First-principles data

Ru(0001) with 0.25 ML of O in hcp hollows, (2×2), band of the rock of CH3 bonded to Al (mixed with the rock of CH3 bonded to Al and Ru; the lower in wavenumber of 2 such; one mode per cell) at the reacting site after the step AlMe3 → AlMe2* + Me*, 1.0 nm² cell by rev-vdW-DF2 (remark: such values missed their lab check in r2SCAN+rVV10; the product may have lower forms) → harm. freq. 646 cm-1
m-HfO₂(001) between two Ti₃AlC(001) contacts, Ti atom (bonded to 1 N at 2.08 Å, 1 O at 2.47 Å and 4 Al at 2.73 to 3.03 Å; bonded to the added N; in the electrode's outer plane) at N on C's site (2.1 Å into the electrode from the electrode's outer plane) in a stack by LAK ΔSCF on r2SCAN geometries (remark: atoms' shifts narrowly missed their lab check; one small model of the interface; the stack's own moments are left out) → Ti 2p binding energy shift with respect to the same atom without the defect -0.14 eV
shorted capacitor of tetragonal (P4mm) BaTiO₃ (001) on SrO-ended SrRuO₃(001) and under SrO-ended SrVO₃(001), 17 cation planes thick, ending in TiO2, cubic perovskite SrRuO3 and cubic perovskite SrVO3 strained to fit the film, abrupt single-domain model, polarized away from the top interface, reached by spontaneous reversal from the opposite polarity, planes counted from the interface that the polarization points away from by r2SCAN+rVV10 (remark: not checked against measurements) → layer-resolved out-of-plane cation–anion polar shift (cation layer 13) 0.12 Å, layer-resolved out-of-plane cation–anion polar shift (cation layer 14) 0.11 Å, layer-resolved out-of-plane cation–anion polar shift (cation layer 15) 0.12 Å, layer-resolved out-of-plane cation–anion polar shift (cation layer 16) 0.11 Å, layer-resolved out-of-plane cation–anion polar shift (cation layer 17) 0.09 Å
β-Ga₂O₃, pair made of an Al substitutional on Ga and a Mg substitutional on Ga, charge 0, spin 1/2, on the Ga site with 6 O at a mean 2.00 Å and the Ga site with 6 O at a mean 2.00 Å, about C1 symmetry, nucleus: O with 2 Ga at 1.81 to 1.82 Å and 1 Mg at 1.97 Å, 2.88 Å from the atom with the most spin by HSE06 → l = 1 component of the spin population in the atom's PAW sphere 0.023 electrons
a-GaZnO (Ga:Zn = 5:1), O atom (bonded to 2 Ga; to 3 Ga without the defect; 1.83 Å from the defect) at interstitial H (charge +1; as a hydroxyl; nearest metals Ga at 2.4 Å, Ga at 2.5 Å, Ga at 2.7 Å, Ga at 3.1 Å and Ga at 3.4 Å) by LAK on r2SCAN geometries (remark: such values missed their lab check; a learned potential made the glass; includes a lasting rearrangement of the glass; the sign means little, as η is near 1) → ¹⁷O quadrupolar coupling constant C_Q -4.82 MHz
rutile GeO₂ [P4₂/mnm], Ir substitutional on Ge, charge -1, atom: Ge with 6 O at 1.84 to 1.93 Å, 2.9 Å from the defect by r2SCAN ΔSCF (remark: such values missed their lab check) → Ge 2p XPS chemical shift relative to the defect-free host -0.63 eV, initial-state contribution to the Ge 2p core-level shift relative to the perfect crystal -0.57 eV, ΔEB(Ge 2p) due to final-state effects (vs. the pristine host) -0.06 eV
aqueous species AsO₂(H₃SiO₄)₂⁻, tetrahedral, singlet, ligand bound by 2 O, protonated at O ×6; ligand, in any protonation state: silicate by B3LYP-D4/C-PCM with no outer waters → d_min(As–O_ligand) 1.771 Å, longest As–O(ligand) bond length 1.781 Å, shortest oxo–As bond length 1.640 Å, longest As–O(oxo) distance 1.674 Å
cyclo[CH(O)CH2CH2CHCHCH2CH2CH] adsorbed on Ir(100) by optB88-vdW//rev-vdW-DF2 (remark: the same calculation in rev-vdW-DF2 missed its lab check; some starts fell apart, so it may be short-lived) → formation energy relative to H₂O(g), CH₄(g) and H₂(g) 6.26 eV
an adlayer of atomic C on Al-terminated Ni2Al3(10-11), 1.21 nm² cell by r2SCAN+rVV10//rev-vdW-DF2 (remark: not checked against measurements; the surface itself rearranges; lies above a mixture of thinner and denser layers in rev-vdW-DF2) → average formation energy per adsorbate at a coverage of 5.8 nm⁻², relative to gas-phase CH₄ and H₂ 1.96 eV, average formation energy per adsorbate at a coverage of 8.3 nm⁻², relative to gas-phase CH₄ and H₂ 2.12 eV
a-InZnO (In:Zn = 1:2), O atom (bonded to 4 In; 3.83 Å from the defect) at an O vacancy with one H 2.9 Å away (charge -1; as H on metal; the missing O was bonded to 1 In and 3 Zn; the metals nearest to the vacant site are Zn at 1.5 Å, Zn at 1.6 Å, Zn at 1.9 Å, In at 2.7 Å and In at 2.9 Å) by LAK on r2SCAN geometries (remark: such values missed their lab check; a learned potential made the glass; metals trap two of the electrons, and in HSE06 such forms are almost never as stable as charge +1) → ¹⁷O quadrupolar coupling constant C_Q -0.77 MHz
O vacancy with 2 added Cl atoms near the amorphous Al₂O₃/amorphous InGaZnO₄ interface, 0.2 Å into the amorphous InGaZnO4 from interface 1 by r2SCAN (remark: one site in one model; its depth differs with its charge; not checked against measurements) → energy released on binding 2 free Cl atoms at constant charge +1 3.81 eV
amorphous multicomponent oxide with In, Ga and Zn cations in a mole ratio of 2:1:1, O atom (bonded to 1 In, 2 Ga and 1 Zn; 3.13 Å from the defect) at interstitial H (charge -1; as H on metal; nearest metals In at 1.8 Å, Ga at 1.9 Å, Ga at 2.7 Å, Ga at 3.2 Å and In at 3.2 Å) by HSE06 on r2SCAN geometries (remark: such values missed their lab check; a learned potential made the glass; the structure isn't a minimum in HSE06; usually not the lowest form at this charge; includes a lasting rearrangement of the glass) → ¹⁷O quadrupolar coupling constant C_Q -2.35 MHz
baddeleyite (ZrO₂), pair made of an Al substitutional on Zr and a Si substitutional on Zr, charge 0, spin 1/2, about C1 symmetry, nucleus: Zr with 7 O at 2.04 to 2.36 Å, 2.16 Å from the atom with the most spin by DD-PBE0 on HSE06 geometries (remark: a lower, rearranged state exists; the isotropic part is numerically unsure by about 3 MHz; the isotropic part lacks core polarization) → ⁹¹Zr isotropic hyperfine coupling constant 7.88 MHz
clean GaN(101̄0) surface, ordered monolayer of the phosphonic acid C11H25O4P (R-PO(OH)2 → RPO3H* + H*, R = 11-hydroxyundecyl, H* on a surface anion), 2.43 molecules per nm², 2 per cell by BEEF-vdW on rev-vdW-DF2 geometries (remark: not checked against measurements; protons moved, so the layer isn't quite the equation's product) → grafting energy per molecule from the vapour onto the ungrafted surface (favourable when negative) -5.28 eV
a-InZnO (In:Zn = 2:1), O atom (bonded to 3 In and 1 Zn at 2.03 to 2.34 Å), defect-free, quenched sample 8 by r2SCAN with semicore states (remark: such values missed their lab check; a learned potential made the glass) → ¹⁷O quadrupolar coupling constant C_Q 3.02 MHz
TiN(111) with NH adsorbed at 100% of the lattice positions that the next N atoms would occupy, C atom (in C4H12NSi; bonded to 3 H and C; one of 2 alike) of the adsorbed product of the step N-H* + SiH2(NEt2)2 → N-SiH2(NEt2)* + HNEt2, coverage 1.08 per nm² by r2SCAN ΔSCF on r2SCAN+rVV10 geometries (remark: not checked against measurements; an idealized termination; the product may have lower forms; the hole is probably overscreened in this small cell; a charge-transfer final state, so the main line may lie higher) → core-level C 1s binding-energy shift (relative to C bonded to 3 H and C in gaseous SiH2(NEt2)2, after adding the adsorbate-free surface's work function) -1.33 eV, final-state (screening) part of the C 1s shift (relative to C bonded to 3 H and C in gaseous SiH2(NEt2)2, after adding the adsorbate-free surface's work function) -1.03 eV
Sn impurity in a Σ7 [1̄11](321) symmetric tilt boundary of BCC Mo, substituting for Mo, 5.38 solute atoms per nm² by LAK + Landauer transport (remark: the same calculation in r2SCAN missed its lab check on pure metals' clean boundaries; the solute changed the boundary's structure; may not be converged) → solute-induced increase in specific grain boundary resistance 0.364 fΩ m², area-specific resistance 1.17 fΩ m², mean electron reflectivity 57.2 %, area-normalized Landauer conductance 0.4909 ×10¹⁵ S/m²
reaction Rh(acac)(cod)* → Rh(acac)* + cod* on Rh(111) precovered with 7.6 O per nm², 1.57 nm² cell, acac: acetylacetonate, cod: 1,5-cyclooctadiene by r2SCAN+rVV10//rev-vdW-DF2 (remark: the same calculation in rev-vdW-DF2 missed its lab check on clean surfaces' barriers; the layer rearranges into a higher form than its reference, and a lower one may exist; the layer has a lower arrangement that the search missed; the search may have missed a lower arrangement of the layer; only an estimate, as no saddle converged; the slab's lower magnetic state isn't used) → forward activation barrier from the adsorbed reactant 1.52 eV
vacancy-compensated Y-doped Hf₀.₅Zr₀.₅O₂ in the antipolar Pbca structure, 12.5% Y on cation sites, 3.12% V_O on O sites, clamped to the polar phase's (111) plane at 0% biaxial strain, in its own lowest orientation, one quasi-random Hf14Zr14Y4O62 cell by HSE06 on r2SCAN+rVV10 geometries (remark: not checked against measurements) → energy relative to the polar orthorhombic Pca2_1 film 0.1 meV per formula unit
reaction CHC* → CH* + C* on Ru/Si-terminated CsCl-type RuSi(110) precovered with 14.4 Si per nm², 0.97 nm² cell by optB88-vdW//rev-vdW-DF2 (remark: the same calculation in rev-vdW-DF2 missed its lab check on clean surfaces' barriers; an adsorbed state may be short-lived; the surface itself rearranges) → forward activation barrier from the adsorbed reactant 1.80 eV
supported Zn_2 cluster on NH₂- and NH-covered β-Si₃N₄(101̄0) (4.5 and 4.5 per nm², respectively), lowest form found, unreacted with the surface by PBEsol (remark: the same calculation in r2SCAN+rVV10 missed its lab check) → energy released per atom when isolated adatoms aggregate into the cluster (positive if exothermic) 0.09 eV, dissociation energy for loss of one atom as an isolated adatom 0.18 eV, per-atom energy with the bulk metal as zero 1.38 eV, energy released per atom on forming the adsorbed cluster from free gas-phase atoms (positive if exothermic) 0.20 eV
bare ZrN(100), ordered monolayer of the carboxylic acid C9H18O2 (R-COOH → RCOO* + ½ H2, R = octyl), 3.82 molecules per nm², 2 per cell by rev-vdW-DF2 (remark: not checked against measurements) → grafting energy per molecule from the vapour onto the ungrafted surface (favourable when negative) -3.50 eV, reaction energy per unit area relative to the uncoated surface and gas-phase molecules (negative = favorable) -13.4 eV/nm², bare-surface work function Φ0 2.73 eV
antipolar o-ZrO₂ (Pbca) with 3.12% of cation sites occupied by Ge and 3.12% by Ti, stress-free, one quasi-random Zr30GeTiO64 cell by r2SCAN (remark: not checked against measurements) → min(apc, bpc, cpc) 5.031 Å, intermediate pseudocubic lattice constant 5.082 Å, longest cell edge in the pseudocubic setting 5.244 Å
BN [F4̄3m], pair made of a B-site vacancy and interstitial H, charge +1, spin 3/2, about C3v symmetry, nucleus: B with 4 N at 1.53 to 1.57 Å, 1.53 Å from the atom with the most spin, mean of 3 alike by r2SCAN on HSE06 geometries (remark: a state with opposed spins is lower; not HSE06's ground state) → ¹¹B quadrupolar coupling constant CQ 0.36 MHz, spin-up minus spin-down electron count in the atom's Voronoi cell -0.007 electrons
K-doped polar orthorhombic HfO₂ (Pca2₁) with K on 6.25% of cation sites and charge-compensating vacancies on 4.69% of O sites, stress-free, one quasi-random Hf30K2O61 cell, single domain, axis 1 the long one and 3 along the polarization as counted from fluorite by r2SCAN+rVV10 (remark: not checked against measurements; the polar phase is strongly distorted) → C11 336 GPa, C22 361 GPa, C33 366 GPa, C23 126 GPa, C13 110 GPa, C12 129 GPa
α-Ge, B–vacancy pair, net spin 1 μB at charge -2 and 0 μB at charge -3 by HISS (remark: the pair isn't bound at some charges) → total mass-weighted distortion ΔQ (-2/-3) 2.83 amu^½ Å, peak atomic displacement for the -2/-3 charge-state pair 0.21 Å
MoN [Pnma], Na diffusing interstitially, axes b < c < a by optB86b-vdW on r2SCAN geometries (remark: not checked against measurements; the perfect host can distort, which makes this less sure) → diffusion barrier along [010] 1.92 eV, migration energy for three-dimensional diffusion 2.02 eV, solution energy at the highest saddle point, relative to bulk Na 10.00 eV, ΔE (true interstitial − most stable form, on a host atom's site) 0.67 eV, migration barrier for purely interstitial diffusion, without occupying a host lattice site 1.25 eV
amorphous In-Zn oxide (In:Zn = 5:1), O atom (bonded to 4 In; to 3 In without the defect; 2.77 Å from the defect) at an O vacancy holding one H (charge +1; as H on metal; the missing O was bonded to 3 In; nearest metals In at 2.0 Å, In at 2.0 Å, In at 2.2 Å, Zn at 3.3 Å and In at 3.6 Å) by HSE06 on r2SCAN geometries (remark: such values missed their lab check; a learned potential made the glass; the sign means little, as η is near 1) → ¹⁷O quadrupolar coupling constant C_Q -2.52 MHz
the aqueous cleavage of the Si-O bond of Si(OH)2F-OSi(OH)3 (a cluster model of SiO2) by F⁻, no further explicit waters, etchant at 1 mol/L, associative path by ωB97M-V/SMD//B3LYP-D4 (remark: this method missed its lab check; the change with temperature is unreliable; with so few waters the barrier may be far off) → free energy of activation ΔG_act (80 °C, max. rise from reactants or any prior minimum) 68.2 kJ/mol, log10 of the Eyring rate constant per bond (s⁻¹) at 80 °C and 1 M etchant 2.8
amorphous In-Ga-Zn oxide (In:Ga:Zn = 1:1:2), Zn atom (bonded to 4 O; 2.59 Å from the defect) at interstitial H (charge +1; as a hydroxyl; nearest metals Zn at 2.4 Å, Zn at 2.6 Å, Zn at 2.8 Å, Ga at 2.9 Å and In at 3.0 Å) by LAK on r2SCAN geometries (remark: such values missed their lab check; a learned potential made the glass; includes a lasting rearrangement of the glass) → ⁶⁷Zn quadrupolar coupling constant C_Q 18.4 MHz
Si(110) with adsorbed H covering the rest of the surface, band of the antisymmetric deformation of CH3 bonded to Si (mixed with the antisymmetric deformation of CH3 bonded to Ga; 2 modes per cell) at the reacting site after the step Ga(CH3)3(g) → Ga(CH3)2* + CH3* (at two bonded surface atoms (bare Si and bare Si)), 1.3 nm² cell by rev-vdW-DF2 (remark: not checked against measurements; the product may have lower forms) → out-of-plane IR intensity per cell 1.9 km/mol
silicon dangling bond (three carbon neighbors) with added bromine near the interface between SiO₂ and the polar faces of 4H-SiC, 0.8 Å into the 4H-SiC from interface 1, the Si face, (0001), of 4H-SiC against SiO2 by HSE06 (remark: one site in one model; the site was built around H, so may be tight; a lower structure may be missing; its depth differs with its charge; not checked against measurements) → energy released on binding a free Br atom, with the defect in charge state 0 both before and after 1.75 eV, binding energy with respect to free atomic bromine (positive when bound) for EF at the valence band edge of 4H-SiC 0.03 eV, Br binding energy Eb (free-atom reference, positive if bound, EF at 4H-SiC midgap) 1.60 eV, Br binding energy Eb (free-atom reference, positive if bound, EF at the 4H-SiC CBM) 1.67 eV